First-principles data

| formula | symmetry | case | theory | remark | ⟨vF⟩ [×10⁵ m/s] |
|---|---|---|---|---|---|
| SrSi2 | P4332 | r2SCAN structure | DFT (r2SCAN) | its Fermi surface is small, so slight doping could change this greatly; it has a gap, or nearly one, in some functional, so may be no metal | 2.74 |
| tetragonal BaCu2Sb2 | P4/nmm | r2SCAN-optimized geometry | hybrid DFT (HSE06) | - | 9.87 |